Simulation summary

## (100)-oriented RhCo$_{2}$Pt surface in I$\bar{4}$m2, 5.5-Å-thick slab
HISS results
theoretical VBM–CBM gap: 0.00 eV